DFT results

HSE06+D3 run on In3SeF7 (space group P3m1), sheet, 2 layers finished: calculated min. direct gap = 3.929 eV
rVV10 run on ZrHf2S4Se2 (space group C2), sheet, 3 layers finished: calculated min. direct gap = 1.327 eV